Computed values

Task: estimate the HSE06 hybrid DFT result for an As interstitial in zinc-blende gallium arsenide (F-43m, No. 216) (charge 0, spin 1/2, about Cs symmetry, nucleus: As with 1 As at 2.38 Å and 3 Ga at 2.38 to 2.59 Å, part of the defect, 2.38 Å from the atom with the most spin).
Answer: ⁷⁵As nuclear quadrupole coupling constant -127 MHz, η_Q 0.21, ∫(ρ↑ − ρ↓) dV over the atom's Voronoi cell 0.230 electrons, s-orbital spin population in the atom's PAW sphere 0.001 electrons and p-orbital spin population in the atom's PAW sphere 0.123 electrons